Simulation summary

alpha-Al2O3 [R-3c, no. 167], carbon–gallium complex (C_O–Ga_Al), charge -1, spin 1/2, about C1 symmetry, nucleus: Al with 5 O at 1.85 to 2.10 Å and 1 C at 1.98 Å, 1.98 Å from the atom with the most spin by HSE06 hybrid DFT (remark: the isotropic part lacks core polarization) → isotropic ²⁷Al hyperfine coupling a 44.5 MHz, axial ²⁷Al hyperfine coupling b (A∥ = a + 2b) 5.85 MHz
AlN, boron–vacancy complex (B_Al–Vac_N), charge 0, spin 1/2, about Cs symmetry, nucleus: Al with 3 N at 1.89 to 1.90 Å, 3.36 Å from the atom with the most spin by r2SCAN on HSE06 geometries (remark: the isotropic part lacks core polarization) → isotropic ²⁷Al hyperfine coupling a 38.0 MHz, axial ²⁷Al hyperfine coupling b (A∥ = a + 2b) 5.16 MHz